Simulation summary

Formula, System, Theory, F-Xe distance at the transition state (a bond that the reaction breaks) [Å], Lower bound on the transition state's imaginary frequency [cm-1]
bare InP(110) surface, "etch step XeF2(g) → 2 F (each on 1 In) + Xe (near the surface, with no covalent bond to it) (XeF2 breaking its Xe-F bond), 1.47 nm² surface cell", r²SCAN+rVV10, 2.36, 151